DD-PBE0 on HSE06 geometries predicts that a defect pair of a substitutional Ge impurity at the Si site and interstitial O (Ge_Si–O_i) in quartz (silica) (P3_221) (charge -1, spin 1/2, about C1 symmetry, nucleus: O with 2 Si at 1.60 to 1.61 Å, 2.76 Å from the atom with the most spin) has a ¹⁷O A_iso of -4.71 MHz, an anisotropic ¹⁷O hyperfine coupling constant b (A∥ = a + 2b) of -1.32 MHz, a nuclear quadrupole coupling constant of ¹⁷O of -5.79 MHz and an integrated spin magnetization in the atom's Voronoi volume of 0.007 electrons.
r²SCAN on HSE06 geometries gives interstitial Ti (Ti_i) in m-hafnia (charge +3, spin 1/2, about C1 symmetry, nucleus: O with 1 Ti at 2.15 Å and 4 Hf at 2.20 to 2.44 Å, 2.15 Å from the atom with the most spin) (remark: in a test radical the isotropic part was over 25% off the all-electron value) a ¹⁷O A_iso of -4.60 MHz and an anisotropic ¹⁷O hyperfine coupling constant b (A∥ = a + 2b) of -4.07 MHz.